{"formula": "cubic LaYGaAl", "sg": "F-43m, #216", "case": "neutral La_Y center, calculated in a cell of 32 atoms", "xc": "DFT (PBEsol)", "density of electronic states g(E) within roughly 0.4 eV on either side of the Fermi level [states/eV per atom]": 0.536}
{"formula": "rhombohedral SrMgPd₄Sn₂", "sg": "R-3m, #166", "case": "(11-20) face, 4.5 Å thick", "xc": "HSE12s", "remark": "doubtful: it includes the strain energy of another functional's geometry", "specific surface energy [J/m2]": 0.88}